Computed values

diffusion of the Si self-interstitial along the (114)[1-10] symmetric tilt grain boundary in C11b WSi2 / DFT-r2SCAN (remark: not checked against measurements) / energy of the defect at the boundary minus that of the same defect in bulk WSi2: -3.61 eV
diffusion of the interstitial F along the coincidence interface of tetragonal WSi2(110) with Ti-terminated TiN(111), matched at 4:9 surface cells, rotated by 0.2°, TiN strained by 1.2% and 0.4% / DFT-PBEsol (remark: the same calculation in r2SCAN missed its lab check; an idealized interface) / energy of the defect at the boundary minus that of the same defect in bulk WSi2: -4.32 eV